formula  space group  theory  result
GaNiTa₄  P4/nbm, No. 125  r2SCAN  cell volume per atom 16.2 Å^3/atom
Ti4GeSi7  I212121  r2SCAN  B0 146 GPa